DFT results

compound; system; theory; remark; result
a-Ta2O5 with OH coverage of 4.7 nm⁻²; "surface Ta atom (bonded to 5 O, and to O of the adsorbate; 1.9 Å below the adsorbate-free surface's top heavy atom) beside intact adsorbed MoO2Cl2, at a coverage of 0.79/nm²"; PBEsol ΔSCF on r2SCAN+rVV10 geometries; "its lab check passed, but had no case like this; one small patch, and a learned potential made the glass; the surface is metastable, as it has a lower form; its calibration, in a metal, may not carry over; less sure for a transition metal in a compound"; Ta 4f7/2 BE (vs. E_vac of the adsorbate-free surface, one-point calibration to experiment) 30.46 eV
distorted cubic TaN(100) without adsorbates; "surface Ta atom (bonded to 5 N, and to O of the adsorbate; level with the adsorbate-free surface's top heavy atom) beside intact adsorbed NO, at a coverage of 0.65/nm²"; r2SCAN ΔSCF on r2SCAN+rVV10 geometries; "its lab check passed, but had no case like this; the thin slab distorts; the surface is metastable, as it has a lower form; the slab is probably too thin, so it may be 0.4 eV off; its calibration, in a metal, may not carry over; a bond of the surface opens"; binding energy of the Ta 4f7/2 photoemission line (zero at the Fermi level, calibrated using one measured line) 24.45 eV